Relaxed structures from a DFT study of interstitial Cu at the In core of the perfect 60° dislocation in InP (F-43m)

They can include metastable forms and reference structures, such as a clean host or a free molecule. Learned potentials proposed many of the starting structures, and made any amorphous part.

The defect in the dipole's cell (CuIn288P288, charge +3, net moment 2 μB), relaxed in r2SCAN:
577
Lattice="19.6787 -20.5315 -0.9592 23.5939 20.5315 0.4259 0 0 16.707" pbc="T T T"
P 23.933 -3.842 -0.081
In 19.045 -2.968 -0.072
In 26.346 -2.982 -0.091
P 16.701 -3.873 0.038
P 11.449 -0.728 0.048
P 21.712 -7.249 0.123
P 29.094 -7.181 0.134
In 24.117 -6.403 0.088
P 31.588 -3.565 0.079
P 21.519 -17.523 0.215
In 23.968 -16.643 0.204
P 24.137 -14.08 0.226
In 26.579 -13.249 0.233
P 26.644 -10.664 0.195
In 21.778 -9.811 0.202
In 29.077 -9.796 0.222
In 16.907 -6.418 0.209
In 31.524 -6.225 0.21
In 16.813 -16.676 0.277
P 16.954 -14.124 0.343
In 19.346 -13.234 0.267
P 19.38 -10.677 0.264
In 14.626 -9.863 0.399
P 14.557 -7.331 0.404
In 12.053 -3.172 0.437
In 34.225 -2.884 0.444
P 12.245 -10.713 0.541
In 9.816 -6.643 0.648
P 42.158 -0.458 0.596
In 37.486 0.445 0.63
P 35.01 -0.406 0.71
P 7.401 -7.336 0.768
P 9.78 -4.147 0.806
P 38.007 2.963 0.78
In 5.348 -2.931 0.928
In 35.86 7.302 0.897
In 33.45 4.075 0.951
P 33.441 6.578 1.009
P 6.039 -0.438 1.127
In 1.33 0.477 1.109
P 31.093 3.189 1.07
In 31.011 10.677 1.11
In 8.536 0.409 1.158
P 9.213 2.902 1.195
In 28.658 7.354 1.178
P 28.615 9.877 1.212
In 11.786 3.642 1.303
In 26.441 3.888 1.338
P 11.771 6.272 1.271
P 26.307 6.429 1.3
In 14.194 7.211 1.34
P 14.221 9.815 1.29
In 16.657 10.667 1.349
In 23.882 10.703 1.312
In 26.343 14.154 1.303
P 19.114 6.398 1.388
In 21.518 7.261 1.37
P 21.487 9.82 1.351
P 16.747 13.247 1.369
P 23.951 13.257 1.355
In 19.191 14.092 1.392
P 26.544 16.705 1.399
P 14.903 -0.536 1.504
P 16.853 2.967 1.451
P 24.101 2.967 1.455
In 19.263 3.838 1.469
P 19.446 16.651 1.484
In 21.891 17.553 1.462
In 17.263 0.422 1.622
P 22.146 -0.458 1.701
P 29.319 -0.414 1.672
In 24.51 0.436 1.674
P 20.272 -3.845 2.031
P 27.673 -3.799 2.041
In 22.653 -2.982 1.976
In 31.423 0.861 2.01
In 15.496 -3.004 2.104
In 30.113 -2.887 2.087
P 25.373 -7.239 2.189
In 20.487 -6.398 2.203
In 27.792 -6.377 2.201
In 20.355 -16.65 2.309
P 20.523 -14.093 2.349
In 22.937 -13.224 2.315
P 22.991 -10.659 2.292
P 30.278 -10.712 2.326
In 25.411 -9.815 2.275
P 18.108 -7.269 2.297
P 32.733 -7.152 2.328
P 17.94 -17.564 2.357
In 15.809 -13.238 2.441
In 18.19 -9.82 2.356
P 15.812 -10.7 2.476
In 13.365 -6.516 2.505
In 35.208 -6.384 2.478
P 13.228 -3.989 2.503
P 35.394 -3.805 2.547
In 11.047 -9.92 2.645
In 37.92 -2.985 2.591
P 11.012 -7.409 2.718
P 38.573 -0.48 2.712
In 41.027 0.439 2.687
In 34.046 0.692 2.831
In 6.276 -6.452 2.875
In 8.751 -3.206 2.924
In 36.953 3.925 2.879
P 6.356 -3.911 2.998
P 34.558 3.17 3.016
P 37.015 6.45 2.97
In 32.258 7.378 3.112
P 2.46 -0.422 3.192
In 4.913 0.484 3.214
P 5.478 3.007 3.249
In 29.917 4.055 3.167
P 32.216 9.889 3.183
P 9.511 -0.752 3.268
In 7.98 3.809 3.278
P 8.104 6.389 3.287
P 29.867 6.561 3.253
In 10.563 7.203 3.344
In 27.442 10.726 3.313
In 13.006 10.752 3.347
P 13.14 2.887 3.417
P 27.637 3.034 3.434
P 15.459 6.382 3.441
In 25.107 7.295 3.386
P 17.871 9.813 3.44
P 25.064 9.841 3.391
In 20.291 10.669 3.445
P 27.476 13.264 3.378
In 13.632 0.355 3.501
In 15.573 3.81 3.514
In 22.885 3.853 3.527
P 22.731 6.403 3.458
In 17.885 7.243 3.472
P 20.375 13.232 3.475
In 22.788 14.117 3.455
P 23.029 16.672 3.54
In 25.44 17.595 3.502
P 20.506 2.975 3.572
P 18.519 -0.453 3.748
In 20.894 0.436 3.748
In 28.049 0.525 3.693
P 25.738 -0.459 3.798
P 23.907 -3.845 4.093
In 19.035 -2.97 4.091
In 26.308 -2.976 4.065
P 16.694 -3.876 4.209
P 11.451 -0.723 4.239
P 21.706 -7.252 4.299
P 29.086 -7.183 4.313
In 24.109 -6.406 4.261
P 31.573 -3.562 4.268
P 21.517 -17.525 4.391
In 23.967 -16.644 4.38
P 24.136 -14.081 4.403
In 26.578 -13.252 4.41
In 19.344 -13.236 4.443
P 19.378 -10.679 4.441
P 26.641 -10.666 4.371
In 21.775 -9.814 4.378
In 29.073 -9.799 4.399
In 16.907 -6.42 4.384
In 31.512 -6.228 4.389
In 16.812 -16.676 4.454
P 16.952 -14.124 4.519
In 14.626 -9.863 4.575
P 14.556 -7.331 4.58
In 12.056 -3.168 4.617
In 34.215 -2.869 4.622
P 12.244 -10.712 4.717
In 9.818 -6.642 4.825
P 42.153 -0.46 4.766
In 37.483 0.447 4.805
P 7.403 -7.334 4.946
P 35.001 -0.398 4.883
P 9.784 -4.146 4.984
P 38.005 2.964 4.956
In 5.351 -2.931 5.106
In 33.451 4.077 5.123
In 35.86 7.303 5.073
P 31.092 3.193 5.247
P 33.441 6.58 5.185
P 6.041 -0.438 5.304
In 8.539 0.409 5.335
In 1.327 0.476 5.282
In 31.012 10.679 5.288
P 9.214 2.903 5.372
P 11.772 6.274 5.446
In 28.659 7.357 5.354
P 14.212 9.835 5.447
P 28.616 9.879 5.389
In 11.788 3.643 5.479
In 26.421 3.916 5.5
P 26.301 6.451 5.472
In 14.192 7.223 5.509
In 21.523 7.257 5.548
P 21.491 9.815 5.529
In 16.651 10.678 5.517
In 23.887 10.697 5.49
P 16.731 13.262 5.526
P 23.956 13.252 5.533
In 26.346 14.153 5.48
P 16.857 2.964 5.629
P 24.089 2.976 5.627
In 19.268 3.834 5.648
P 19.119 6.394 5.566
In 19.18 14.096 5.56
P 19.413 16.658 5.629
P 26.549 16.704 5.577
In 21.871 17.553 5.626
P 14.907 -0.537 5.682
P 29.287 -0.356 5.841
In 17.268 0.419 5.801
In 24.474 0.446 5.832
P 22.12 -0.457 5.87
In 22.605 -2.983 6.132
P 20.238 -3.854 6.2
P 27.612 -3.806 6.216
In 30.002 -2.834 6.153
In 31.418 0.873 6.205
In 15.502 -3.005 6.283
P 25.364 -7.243 6.365
In 20.482 -6.404 6.381
In 27.783 -6.389 6.376
P 17.94 -17.564 6.533
In 20.355 -16.651 6.485
P 20.522 -14.094 6.526
In 22.935 -13.226 6.491
P 22.987 -10.661 6.469
P 30.278 -10.717 6.5
In 18.187 -9.823 6.533
In 25.408 -9.821 6.452
P 18.103 -7.274 6.474
P 32.735 -7.16 6.499
In 15.807 -13.24 6.618
P 15.809 -10.702 6.653
In 13.366 -6.516 6.682
In 35.212 -6.395 6.655
P 13.233 -3.988 6.681
P 35.408 -3.812 6.708
In 11.049 -9.92 6.823
In 37.938 -2.986 6.762
P 11.013 -7.408 6.895
P 38.581 -0.48 6.882
In 41.034 0.439 6.86
In 34.051 0.697 7.007
In 6.277 -6.451 7.052
In 8.752 -3.205 7.102
In 36.951 3.925 7.055
P 37.012 6.45 7.147
P 6.357 -3.911 7.176
P 34.555 3.174 7.193
In 29.924 4.062 7.346
In 32.26 7.378 7.29
P 9.512 -0.751 7.446
P 2.456 -0.422 7.366
In 4.911 0.483 7.389
P 5.477 3.005 7.426
P 29.868 6.567 7.431
P 32.217 9.89 7.361
In 7.979 3.808 7.454
P 8.103 6.387 7.463
In 10.562 7.198 7.519
In 13.008 10.743 7.521
In 27.444 10.725 7.491
P 13.141 2.887 7.593
P 27.617 3.093 7.599
P 15.457 6.386 7.61
P 22.733 6.403 7.64
In 17.884 7.245 7.644
In 25.109 7.292 7.574
P 17.869 9.817 7.607
P 25.066 9.838 7.573
In 20.29 10.671 7.617
P 20.371 13.235 7.641
P 27.477 13.263 7.556
In 22.786 14.118 7.627
In 13.632 0.354 7.677
In 15.573 3.812 7.688
In 22.888 3.853 7.711
P 23.018 16.674 7.703
In 25.433 17.595 7.673
In 27.965 0.598 7.822
P 20.509 2.974 7.754
P 18.523 -0.454 7.932
In 20.898 0.435 7.937
P 25.691 -0.444 7.959
In 26.181 -2.968 8.194
P 23.824 -3.866 8.252
In 19.042 -2.97 8.28
In 24.105 -6.421 8.442
P 16.699 -3.875 8.392
P 31.607 -3.588 8.415
P 11.451 -0.721 8.419
P 26.638 -10.67 8.55
P 21.7 -7.259 8.478
P 29.082 -7.197 8.483
P 21.517 -17.525 8.567
In 16.815 -16.674 8.632
In 23.967 -16.646 8.556
P 24.134 -14.083 8.58
In 26.577 -13.256 8.586
In 19.343 -13.237 8.621
P 19.374 -10.682 8.618
In 21.771 -9.819 8.556
In 29.073 -9.817 8.577
In 16.906 -6.42 8.563
In 31.512 -6.28 8.573
P 16.952 -14.124 8.696
In 14.626 -9.865 8.753
P 14.556 -7.333 8.758
In 12.058 -3.166 8.793
In 34.36 -2.845 8.821
P 12.244 -10.715 8.895
P 42.154 -0.459 8.944
In 9.818 -6.641 9.002
In 37.518 0.456 8.983
P 7.403 -7.334 9.123
P 35.036 -0.37 9.056
P 38.008 2.972 9.133
P 9.787 -4.145 9.162
In 5.347 -2.931 9.281
In 33.447 4.073 9.304
In 35.859 7.3 9.251
P 31.09 3.184 9.423
P 33.441 6.576 9.364
P 6.037 -0.438 9.48
In 8.535 0.409 9.511
In 1.327 0.476 9.459
P 9.213 2.902 9.549
In 28.66 7.356 9.535
In 31.012 10.679 9.465
P 11.772 6.272 9.623
P 14.216 9.826 9.62
P 28.616 9.879 9.567
In 11.787 3.641 9.655
In 26.429 3.904 9.711
P 19.116 6.397 9.741
P 26.305 6.442 9.661
In 14.193 7.217 9.683
In 21.521 7.259 9.726
P 21.488 9.818 9.704
In 16.654 10.671 9.691
In 23.884 10.7 9.667
P 16.741 13.255 9.697
P 23.952 13.255 9.708
In 19.188 14.095 9.733
In 26.343 14.154 9.656
P 16.856 2.966 9.805
P 24.094 2.975 9.815
In 19.267 3.837 9.826
P 19.426 16.657 9.802
P 26.542 16.706 9.75
In 21.879 17.554 9.799
P 14.908 -0.537 9.861
In 29.577 -2.692 9.96
P 29.215 -0.211 9.95
In 17.268 0.421 9.981
In 24.488 0.448 10.038
P 22.133 -0.457 10.062
P 27.42 -3.858 10.341
In 22.629 -2.98 10.347
In 31.455 0.834 10.308
P 20.255 -3.849 10.391
P 25.366 -7.25 10.548
In 15.502 -3.004 10.463
P 22.985 -10.664 10.647
In 25.405 -9.826 10.633
In 20.482 -6.402 10.561
In 27.799 -6.43 10.562
Cu 31.871 -3.528 10.629
P 17.942 -17.564 10.71
In 20.357 -16.652 10.662
P 20.522 -14.095 10.703
In 22.935 -13.228 10.67
P 30.281 -10.717 10.681
In 18.186 -9.824 10.711
P 18.104 -7.273 10.652
P 32.754 -7.179 10.683
In 15.805 -13.243 10.796
P 15.808 -10.704 10.83
In 35.23 -6.4 10.826
In 13.366 -6.516 10.859
P 13.233 -3.988 10.858
P 35.451 -3.82 10.929
In 37.967 -2.988 10.945
In 11.048 -9.921 11
In 41.038 0.439 11.042
P 11.013 -7.409 11.072
P 38.588 -0.478 11.069
In 6.275 -6.451 11.229
In 34.068 0.666 11.2
In 36.944 3.916 11.238
In 8.75 -3.206 11.277
P 37.01 6.443 11.324
P 6.354 -3.911 11.351
P 34.546 3.155 11.372
P 2.456 -0.422 11.543
In 29.924 4.05 11.526
In 32.258 7.377 11.467
P 32.216 9.888 11.537
P 9.51 -0.752 11.622
In 4.909 0.484 11.566
P 5.476 3.006 11.603
In 7.979 3.808 11.631
P 8.103 6.387 11.64
P 29.868 6.557 11.607
In 10.563 7.198 11.697
P 25.064 9.84 11.75
In 13.017 10.728 11.698
In 27.442 10.726 11.668
P 27.474 13.265 11.732
P 13.14 2.887 11.77
P 27.637 3.045 11.802
P 15.457 6.385 11.787
P 22.731 6.404 11.817
In 17.883 7.246 11.822
In 25.108 7.294 11.754
P 17.867 9.817 11.785
In 20.288 10.672 11.794
P 20.371 13.236 11.82
In 22.785 14.119 11.804
In 25.434 17.595 11.85
In 13.632 0.355 11.854
P 20.509 2.975 11.932
In 15.573 3.812 11.865
In 22.888 3.854 11.896
P 23.019 16.675 11.881
P 18.526 -0.452 12.11
In 20.902 0.437 12.122
In 28.028 0.543 12.116
P 25.727 -0.451 12.162
P 23.893 -3.848 12.461
In 19.043 -2.968 12.462
In 26.28 -2.955 12.488
In 24.111 -6.409 12.625
P 16.701 -3.874 12.57
P 11.45 -0.724 12.592
P 21.52 -17.524 12.745
In 23.969 -16.643 12.734
P 26.649 -10.663 12.726
In 21.775 -9.814 12.734
P 21.707 -7.252 12.655
P 29.123 -7.173 12.673
In 16.907 -6.419 12.74
In 16.814 -16.676 12.808
P 24.138 -14.08 12.757
In 19.344 -13.236 12.797
In 26.581 -13.25 12.764
P 19.377 -10.679 12.795
In 29.083 -9.795 12.755
In 31.595 -6.294 12.8
P 31.847 -3.671 12.813
P 16.953 -14.124 12.873
In 14.626 -9.864 12.93
P 14.557 -7.332 12.935
In 12.056 -3.169 12.97
P 12.245 -10.714 13.071
In 34.362 -2.911 13.082
P 42.159 -0.458 13.124
In 9.817 -6.643 13.179
In 37.499 0.446 13.167
P 7.402 -7.335 13.299
P 9.784 -4.146 13.337
P 35.029 -0.404 13.254
P 38.008 2.964 13.311
In 35.86 7.302 13.428
In 5.346 -2.931 13.457
In 33.452 4.074 13.483
P 33.442 6.577 13.538
In 1.331 0.477 13.638
P 31.095 3.191 13.604
In 31.011 10.678 13.642
P 6.036 -0.438 13.656
In 8.533 0.409 13.686
P 9.212 2.901 13.725
In 28.66 7.354 13.709
P 28.615 9.877 13.742
In 11.786 3.641 13.831
P 11.772 6.271 13.8
P 26.307 6.437 13.837
P 14.216 9.823 13.805
In 23.882 10.701 13.844
In 26.342 14.154 13.833
In 26.438 3.899 13.89
P 19.115 6.398 13.919
In 14.194 7.215 13.861
In 21.519 7.261 13.904
P 21.486 9.82 13.882
In 16.654 10.671 13.871
P 16.742 13.254 13.881
P 23.95 13.257 13.885
In 19.189 14.095 13.914
P 26.541 16.706 13.928
P 14.907 -0.536 14.037
P 16.855 2.967 13.982
P 24.1 2.972 13.993
In 19.265 3.838 14.003
P 19.435 16.656 13.993
In 21.886 17.554 13.98
P 22.143 -0.457 14.241
P 29.331 -0.41 14.189
In 17.267 0.422 14.157
In 24.503 0.444 14.228
In 22.642 -2.982 14.528
In 31.434 0.866 14.54
P 20.264 -3.846 14.569
P 27.69 -3.795 14.555
In 15.501 -3.003 14.639
In 30.136 -2.876 14.616
P 25.379 -7.237 14.719
In 20.486 -6.399 14.737
In 27.801 -6.377 14.732
In 20.358 -16.649 14.839
In 22.938 -13.222 14.845
P 22.993 -10.657 14.822
In 25.414 -9.814 14.806
P 18.107 -7.27 14.828
P 17.943 -17.562 14.887
P 20.525 -14.092 14.88
P 30.281 -10.719 14.858
In 18.189 -9.82 14.888
P 32.775 -7.214 14.903
In 15.809 -13.239 14.972
P 15.811 -10.7 15.007
In 13.365 -6.517 15.035
In 35.24 -6.41 15.023
P 13.232 -3.989 15.034
P 35.505 -3.84 15.146
In 37.989 -2.99 15.149
In 11.048 -9.921 15.176
P 11.013 -7.409 15.248
P 38.591 -0.476 15.248
In 41.039 0.441 15.221
In 6.274 -6.452 15.405
In 34.055 0.692 15.374
In 36.954 3.925 15.413
P 6.352 -3.912 15.528
In 8.747 -3.208 15.453
P 34.559 3.171 15.549
P 37.015 6.45 15.501
In 32.258 7.375 15.643
P 2.458 -0.422 15.723
In 4.911 0.484 15.744
In 29.918 4.054 15.702
P 32.216 9.887 15.713
P 9.506 -0.753 15.796
P 5.477 3.006 15.78
In 7.979 3.808 15.808
P 8.103 6.387 15.818
P 29.867 6.56 15.784
In 27.441 10.725 15.843
P 13.138 2.889 15.947
In 10.562 7.198 15.874
In 25.109 7.292 15.928
P 25.063 9.839 15.925
In 13.021 10.711 15.896
P 27.474 13.263 15.908
In 13.633 0.359 16.031
P 27.646 3.014 15.967
In 15.572 3.813 16.042
P 15.455 6.386 15.968
P 22.731 6.404 15.992
In 17.881 7.246 15.999
P 17.867 9.817 15.965
In 20.287 10.673 15.972
P 20.37 13.237 16
In 22.784 14.121 15.983
In 25.435 17.595 16.029
P 20.509 2.975 16.107
In 22.888 3.853 16.068
P 23.021 16.676 16.064
P 18.526 -0.451 16.285
P 25.755 -0.466 16.332
In 20.903 0.437 16.293
In 28.075 0.501 16.251
